Calculated properties

According to r²SCAN+rVV10, Pbca HfO2(011) on P-6m2 WC(11-20) (remark: this method missed its lab check) has a bulk static dielectric constant of the film material along the film normal of 19.6 and an optical dielectric constant of the film's bulk crystal along the film normal of 4.79.
At the r²SCAN+rVV10 with HSE06 band edges level, the BaSrTi₂O₆(100) (I4mm) [perovskite (110)]/Rb₃AuO(110) (Pm3̄m) heterointerface shows a valence band offset Ev(BaSrTi₂O₆) − Ev(Rb₃AuO) of -2.62 eV and a conduction band offset Ec(BaSrTi₂O₆) − Ec(Rb₃AuO) of -0.29 eV.
According to r²SCAN+rVV10 with HSE06 band edges, YB₁₂(110) (Fm3̄m)/GeTe(110) (Fm3̄m) (remark: this method failed a lab check: a barrier's change between two metals on one substrate) has an n-SBH of 0.58 eV and a p-SBH of -0.30 eV.
At the dielectric-dependent PBE0 level, amorphous Lu2Zn2O5 on Si (remark: a learned potential made the glass; this method failed its lab check) shows a computed gate dielectric bandgap of 4.400 eV.
At the r²SCAN+rVV10 level, a film of MoSi₂(001) (I4/mmm) on LaBO₃(101) (Pnma) shows a minimum atom–atom distance between film and substrate of 1.74 Å and an interface dipole Δ of 1.89 eV.
At the r²SCAN+rVV10 level, 1L-PtTeSe/1L-phosphorene shows an interlayer binding energy of 18.82 meV/Å², an interface spacing of 3.308 Å and an interface dipole Δ of 0.111 eV.
At the r²SCAN+rVV10 level, a film of Ru(0001) (P6₃/mmc) on Hf₅Si₃(0001) (P6₃/mcm) shows a work of interfacial separation of 4.42 J/m², a minimum atom–atom distance between film and substrate of 2.38 Å and a contact potential across the interface of 1.02 eV.
At the HSE06 + SOC level, the InSb0.5As0.5/Al0.4375In0.5625Sb interface, coherently strained to (001)-oriented Al0.4375In0.5625Sb (remark: a layer has next to no gap) shows a conduction band offset Ec(In₀.₅₆₂₅Al₀.₄₃₇₅Sb) − Ec(InAs₀.₅Sb₀.₅) of 0.902 eV, a valence band offset Ev(InAs₀.₅Sb₀.₅) − Ev(In₀.₅₆₂₅Al₀.₄₃₇₅Sb) of -0.014 eV, a computed band gap of InSb0.5As0.5 of -0.005 eV and a computed band gap of Al0.4375In0.5625Sb of 0.883 eV.
At the r2SCAN level, MgIr2 on ZnO(0001) shows an energy per unit interface area of -0.03 J/m².
According to r²SCAN with HSE06 band edges, the YPb₂/3C-SiC(001) contact (remark: this method failed its lab check) has an n-SBH of 0.45 eV and a p-SBH of 1.77 eV.
At the r²SCAN+rVV10 level, a film of TiO₂(112) (I4₁/amd) on Cs₂HgO₂(110) (I4/mmm) shows a work of interfacial separation of 0.27 J/m², a minimum atom–atom distance between film and substrate of 3.15 Å and an interface dipole Δ of 1.31 eV.
According to r²SCAN+rVV10, Nb(110) bonded to cubic perovskite-type KMgF₃(110) has an equilibrium interface separation deq of 2.27 Å.
At the r²SCAN with hybrid band edges level, amorphous La0.7Ta0.3O1.8 on Ge (remark: a learned potential made the glass; this method failed its lab check) shows a conduction band offset (La₀.₇Ta₀.₃O₁.₈ minus Ge) of 2.734 eV and a valence band offset (barrier for holes from Ge into La₀.₇Ta₀.₃O₁.₈) of 2.319 eV.
At the r²SCAN+rVV10 with HSE06 band edges level, Mo₂GaC(0001) (P6₃/mmc)/La₂Si₂O₇(001) (P2₁/c) (remark: this method failed a lab check: a barrier's change between two metals on one substrate) shows an n-SBH of 2.87 eV and a p-SBH of 4.08 eV.
According to r²SCAN+rVV10, I4/mcm SrS2(001) on F-43m CdSe(100) has a work of interfacial separation of 1.52 J/m², a minimum atom–atom distance between film and substrate of 2.52 Å and an interface dipole Δ of 0.32 eV.
At the r²SCAN+rVV10 with HSE06 band edges level, TaN(100) (Fm3̄m)/SrTiO₃(100) (Pm3̄m) (remark: this method failed a lab check: a barrier's change between two metals on one substrate) shows an n-SBH of 0.05 eV and a p-SBH of 3.29 eV.